First-principles data

ωB97M-V/SMD//B3LYP-D4 run on cleavage of Si–P in SiF3–PH2 by HF2⁻ (aq.), phosphorus-doped Si cluster model, 3 further explicit waters, etchant at 1 mol/L, associative path (remark: this method missed its lab check) finished: electronic energy of TS4 (Si–P bond cleavage) relative to the separated reactants = -161.5 kJ/mol, electronic energy of the exit-channel complex relative to the separated-reactant asymptote = -195.3 kJ/mol